{"formula": "tetragonal zirconium gallium silicide Zr4GaSi", "sg": "P4/mcc, tetragonal", "xc": "r2SCAN meta-GGA", "L* (CIELAB colour)": 76, "CIELAB red-green coordinate a*": 0.00, "CIELAB b*": 1, "CIELAB chroma C*": 1}
{"formula": "Ru2ZnGe", "sg": "Fm-3m", "xc": "r2SCAN meta-GGA", "L* (CIELAB colour)": 67, "CIELAB red-green coordinate a*": -6, "CIELAB b*": -13, "CIELAB chroma C*": 14}
{"formula": "Au4GaSn", "sg": "C2/m", "xc": "r2SCAN meta-GGA", "L* (CIELAB colour)": 87, "CIELAB red-green coordinate a*": 1, "CIELAB b*": 2, "CIELAB chroma C*": 2}
{"formula": "cubic intermetallic TaFe2Zn", "sg": "Fm-3m, cubic", "xc": "r2SCAN meta-GGA", "L* (CIELAB colour)": 75, "CIELAB red-green coordinate a*": 1, "CIELAB b*": 2, "CIELAB chroma C*": 3}
{"formula": "rhombohedral hafnium zirconium gold carbide HfZrAuC", "sg": "R3m, rhombohedral", "xc": "r2SCAN meta-GGA", "L* (CIELAB colour)": 72, "CIELAB red-green coordinate a*": 4, "CIELAB b*": 2, "CIELAB chroma C*": 5}
{"formula": "orthorhombic intermetallic ZrFeGa", "sg": "Imma, orthorhombic", "xc": "r2SCAN meta-GGA", "L* (CIELAB colour)": 77, "CIELAB red-green coordinate a*": 0.00, "CIELAB b*": 4, "CIELAB chroma C*": 4}
{"formula": "tetragonal intermetallic LaIrAl5", "sg": "P4/mmm, tetragonal", "xc": "r2SCAN meta-GGA", "L* (CIELAB colour)": 75, "CIELAB red-green coordinate a*": 2, "CIELAB b*": 2, "CIELAB chroma C*": 3}
{"formula": "cubic intermetallic Co3Ni", "sg": "Pm-3m, cubic", "xc": "r2SCAN meta-GGA", "L* (CIELAB colour)": 81, "CIELAB red-green coordinate a*": 4, "CIELAB b*": 1, "CIELAB chroma C*": 4}
{"formula": "Nb14IrPt", "sg": "Cmmm", "xc": "r2SCAN meta-GGA", "L* (CIELAB colour)": 84, "CIELAB red-green coordinate a*": -1, "CIELAB b*": 7, "CIELAB chroma C*": 7}
{"formula": "orthorhombic yttrium platinum selenide Y2PtSe", "sg": "Cmcm, orthorhombic", "xc": "r2SCAN meta-GGA", "L* (CIELAB colour)": 65, "CIELAB red-green coordinate a*": -3, "CIELAB b*": -2, "CIELAB chroma C*": 4}
{"formula": "cubic intermetallic CaLa3Fe", "sg": "Pm-3m, cubic", "xc": "r2SCAN meta-GGA", "L* (CIELAB colour)": 81, "CIELAB red-green coordinate a*": -1, "CIELAB b*": 3, "CIELAB chroma C*": 4}
{"formula": "tetragonal strontium palladium tin silicide SrPd2SnSi", "sg": "P4/nmm, tetragonal", "xc": "r2SCAN meta-GGA", "L* (CIELAB colour)": 85, "CIELAB red-green coordinate a*": -3, "CIELAB b*": 17, "CIELAB chroma C*": 17}
{"formula": "ScMn2Al4", "sg": "I4/mmm", "xc": "r2SCAN meta-GGA", "L* (CIELAB colour)": 75, "CIELAB red-green coordinate a*": -1, "CIELAB b*": 2, "CIELAB chroma C*": 3}
{"formula": "tetragonal La2ScTe2S2", "sg": "I4/mmm, tetragonal", "xc": "r2SCAN+rVV10", "L* (CIELAB colour)": 61, "CIELAB red-green coordinate a*": -1, "CIELAB b*": -8, "CIELAB chroma C*": 8}
{"formula": "rhombohedral intermetallic Ca2Cu15Ag2", "sg": "R-3m, rhombohedral", "xc": "r2SCAN meta-GGA", "L* (CIELAB colour)": 83, "CIELAB red-green coordinate a*": 6, "CIELAB b*": 5, "CIELAB chroma C*": 8}
{"formula": "tetragonal intermetallic YNiAl5", "sg": "P4/mmm, tetragonal", "xc": "r2SCAN meta-GGA", "L* (CIELAB colour)": 79, "CIELAB red-green coordinate a*": 0.00, "CIELAB b*": 0.00, "CIELAB chroma C*": 0.00}
{"formula": "cubic ruthenium iridium zinc germanide RuIrZnGe", "sg": "F-43m, cubic", "xc": "r2SCAN meta-GGA", "L* (CIELAB colour)": 72, "CIELAB red-green coordinate a*": -2, "CIELAB b*": -3, "CIELAB chroma C*": 3}
{"formula": "BaIn3Sn", "sg": "Cmcm", "xc": "r2SCAN meta-GGA", "L* (CIELAB colour)": 83, "CIELAB red-green coordinate a*": -2, "CIELAB b*": -2, "CIELAB chroma C*": 3}
{"formula": "tetragonal intermetallic Zr6IrPt", "sg": "I4/mmm, tetragonal", "xc": "r2SCAN meta-GGA", "L* (CIELAB colour)": 83, "CIELAB red-green coordinate a*": 1, "CIELAB b*": 7, "CIELAB chroma C*": 7}
{"formula": "La3Pd4Zn4", "sg": "Immm", "xc": "r2SCAN meta-GGA", "L* (CIELAB colour)": 78, "CIELAB red-green coordinate a*": 2, "CIELAB b*": 8, "CIELAB chroma C*": 9}
{"formula": "orthorhombic AgBiGeTe3", "sg": "Imm2, orthorhombic", "xc": "r2SCAN+rVV10", "L* (CIELAB colour)": 90, "CIELAB red-green coordinate a*": -1, "CIELAB b*": 0.00, "CIELAB chroma C*": 1}
{"formula": "tetragonal intermetallic Hf4PdAg", "sg": "P4/mmm, tetragonal", "xc": "r2SCAN meta-GGA", "L* (CIELAB colour)": 79, "CIELAB red-green coordinate a*": -6, "CIELAB b*": 3, "CIELAB chroma C*": 7}
{"formula": "Hf2MnCo", "sg": "Fm-3m", "xc": "r2SCAN meta-GGA", "L* (CIELAB colour)": 75, "CIELAB red-green coordinate a*": 1, "CIELAB b*": -1, "CIELAB chroma C*": 2}
{"formula": "monoclinic Pd8GeSb2", "sg": "C2/m, monoclinic", "xc": "r2SCAN meta-GGA", "L* (CIELAB colour)": 79, "CIELAB red-green coordinate a*": 1, "CIELAB b*": 6, "CIELAB chroma C*": 6}